Calculated properties

- BiSbSe$_2$Te in P3m1, fixed InSbSe$_2$Te cell: r2SCAN+D3(BJ) second-order elastic constant C$_{33}$ 79.54 GPa, second-order elastic constant C$_{44}$ 19.74 GPa, VRH Poisson's ratio 0.319
- Ag2ZnAlTe4 in Aem2: DFT (r2SCAN) ΔH$_f$ -0.32 eV per atom
- PdSn$_6$ in P4/mmm: DFT (r2SCAN) cell volume per atom 25.4 Å3/atom
- CoGaAl in P4$_2$/mmc, uniaxial [001] strain of +2%: DFT (r2SCAN) strain averaged over the two transverse directions -0.470 %
- Ta2MoS2Se4 in P3m1: DFT (LDA) (remark: doubtful: it includes the strain energy of another functional's geometry) ΔH$_f$ -0.90 eV per atom
- ordered ZnSn$_{0.5}$Si$_{0.5}$As$_2$ in I-42m: PET-MAD-S 1.6 (machine-learned potential) ΔH$_f$ -0.26 eV per atom
- IrMn$_7$ in Fm-3m, uniaxial [001] strain of +0.5%: MACE-MPA-0 (machine-learned potential) cell volume per atom 11.8 Å3/atom
- Sn3Si2 in R3m, -0.8% uniaxial strain along [11-20]: PET-OMAD-S (machine-learned potential) total energy per atom referenced to zero strain 0.408 meV atom⁻¹, σ$_{uniaxial}$ (tensile > 0) -0.560 GPa
- Ti$_3$NbFe$_2$ in P4/mmm: HISS theoretical E$_{gap}$ 0.00 eV
- MgZrNi in P-62m: DFT-PBEsol (remark: without LO-TO splitting) highest optical phonon frequency at Γ 339 cm^-1
- Zr$_2$N$_2$O in I4/mmm, +1% isotropic strain within the (100) plane: DSH theoretical minimum direct band gap 3.668 eV
- HgInAs in C2/m, uniaxial [001] strain of -1.2%: DFT-PBEsol cell volume per atom 23.3 Å3/atom
- CaReF$_6$ in R-3, uniaxial [0001] strain of -1.6%: B1WC 589 nm extinction coefficient 0.000
- ordered Cd$_{0.4}$Zn$_{0.6}$S$_{0.6}$Te$_{0.4}$ in R3m: DFT-PBEsol effective mass of electrons 0.10 m_e
- Ta2MoWSi2C6 in Cm: DFT (r2SCAN) cell volume per atom 12.4 Å3/atom
- MnZn in P4/mmm, fixed MnAl cell: DFT-PBEsol net magnetic moment μ 1.41 μ_B/atom
- Ga2Al2NAs3 in P3m1: MACE-MPA-0 (machine-learned potential) cell volume per atom 20.0 Å3/atom
- ZrMnIrGe in F-43m: hybrid DFT (HSE06) theoretical minimum direct band gap 1.800 eV, G$_{Hill}$ 105.8 GPa, VRH Young's modulus 272.5 GPa, second-order elastic constant C$_{11}$ 351.1 GPa, second-order elastic constant C$_{12}$ 145.3 GPa, second-order elastic constant C$_{44}$ 107.8 GPa
- BaCaAsBr in R-3m: SevenNet-0 (machine-learned potential) ΔH$_f$ -1.62 eV per atom
- CsPH in C2/m: PET-MAD-S 1.6 (machine-learned potential) cell volume per atom 27.8 Å3/atom
- Ta$_3$PbC in Cmcm: r2SCAN+rVV10+SOC DOS within ~0.2 eV of E$_F$ 0.491 states/eV per atom
- TiRhCu in Cmcm: DFT (r2SCAN) cell volume per atom 13.7 Å3/atom
- WMo$_2$O$_8$ in P-3m1: LAK reflectance at 589 nm 29.07 %, n(589 nm) 1.038, 589 nm extinction coefficient 1.304, n(193 nm) 1.915, 193 nm extinction coefficient 1.149
- KAlTe$_2$ in P4$_2$/m: DFT (r2SCAN) theoretical density 2.750 g cm⁻³, avg. NN distance r$_{NN}$ 2.850 angstrom, unit-cell edge length a 7.841 angstrom, unit-cell parameter c 6.312 angstrom, d$_{min}$(Al–any atom) 2.628 angstrom
- TaTi$_3$Co$_{12}$ in Immm, 1.5 GPa: MACE-MPA-0 (machine-learned potential) cell volume per atom 11.9 Å3/atom
- MoAg$_2$ in Immm: EAM (force field) wavenumber of the lowest-lying optical phonon at the Brillouin zone centre (negative if imaginary) 86.22 cm^-1
- ordered V$_2$In$_{0.5}$Al$_{0.5}$C in P-6m2: SOGGA DOS within ~0.2 eV of E$_F$ 0.583 states/eV per atom
- NbNi3 in Pmmn: DFT-PBEsol bulk modulus 235 GPa
- LiNbPt$_2$ in P4/mmm, -1% isotropic strain within the (001) plane: DFT (r2SCAN) DOS within ~0.2 eV of E$_F$ 0.587 states/eV per atom, mean in-plane stress (negative in compression) -2.463 GPa
- HfNbPtS6 in P3m1, -4.5% biaxial strain in the (0001) plane: rev-vdW-DF2 cell volume per atom 18.8 Å3/atom
- Ca$_2$PdIrIn in Pmmm: DFT (r2SCAN) theoretical E$_{gap}$ 0.00 eV
- Ba$_5$Pt$_2$Sn in I4/mcm: DFT (r2SCAN) cell volume per atom 37.1 Å3/atom